substitutional W on the Ir site at the Σ3 (112)[11̄0] symmetric tilt grain boundary of CsCl-type IrAl, one solute atom per 0.88 nm²
functional: GGA-PBEsol
remark: not checked against measurements
E_seg at the most stable segregation site, relative to a substitutional site in bulk IrAl (negative if bound): -0.26 eV